Computed values

Compound, Symmetry, Functional, Band gap pressure coefficient [meV/GPa], Calculated derivative of the band gap with respect to ln V [eV], Calculated dE_g^dir/d ln V [eV], Incompressibility K [GPa]
yttrium fluoride, P-3c1, r²SCAN, 42.5, -5.82, -5.84, 137